Simulation summary

| formula | case | method | remark | result |
|---|---|---|---|---|
| (101)-oriented α-cristobalite SiO2 with a single-silanol surface concentration of 4.9 × 10¹⁴ cm⁻² | O atom (in C2H4O; bonded to C, and to Si of the surface) of reacted MeCHO (turned into C2H5O2 (with OH from the slab, on Si)), coverage 0.61 per nm² | r2SCAN on r2SCAN+rVV10 geometries | other products may be lower | Q_Bader of O (ground state) -1.42 e; q_Bader(O) with the core hole (hole charge included) -0.80 e; Bader electron gain ΔN of the adsorbate in response to core ionization (overestimates the transferred charge) 0.26 |
| a-Al2O3 with OH coverage of 7.2 nm⁻² | surface O atom (bonded to H, and to Si of the adsorbate; donating an H bond to O; 0.1 Å below the adsorbate-free surface's top heavy atom) beside reacted SiBr4 (split into Br3HOSi (with OH from the slab, with no bond to the surface) and Br (on Al)), coverage 0.90 per nm² | r2SCAN on r2SCAN+rVV10 geometries | one small patch, and a learned potential made the glass; the surface is metastable, as it has a lower form; other products may be lower | Q_Bader of O (ground state) -1.50 e; q_Bader(O) with the core hole (hole charge included) -0.88 e |